Computed values

adsorbate-free CoSi2(111) cut to expose an intact Si-Co-Si sandwich layer, surface Co atom (bonded to 6 Si, and to S of the adsorbate; level with the adsorbate-free surface's top heavy atom) beside reacted SF6 (split into F3S (on Co) and 3 × F (on Si)), adsorption density 0.91 nm⁻² | r²SCAN on r²SCAN+rVV10 geometries (remark: other products may be lower) | Bader charge of Co (ground state) -0.70 e | Bader charge of Co (with the core hole, counting its charge) -0.53 e
uncovered (0001) face of cobalt, surface Co atom (bonded to H and 9 Co; level with the adsorbate-free surface's top heavy atom; one of 2 alike) beside reacted BuSH (split into C4H9S (on Co) and H (on Co)), adsorption density 1.19 nm⁻² | r²SCAN on r²SCAN+rVV10 geometries (remark: other products may be lower) | Bader charge of Co (ground state) 0.05 e | Bader charge of Co (with the core hole, counting its charge) -0.06 e | local spin moment of Co (ground state) 1.78 μB | local spin moment of Co (with the core hole) 0.47 μB